Calculated properties

Task: estimate the DFT (r2SCAN) result for Ta2V3MoC6 (space group P3m1, #156) (on the lattice of Ta2Nb3MoC6).
Answer: electronic density of states near the Fermi level (within about 0.4 eV) 0.524 states/eV per atom

Task: estimate the WC result for ZrCo6Ge6 (space group P6/mmm, #191) (-1.6% biaxial strain in the (11-20) plane).
Answer: electronic density of states near the Fermi level (within about 0.4 eV) 0.736 states/eV per atom, strain energy Es 9.395 meV per atom and mean in-plane normal stress in the tension-positive convention -7.365 GPa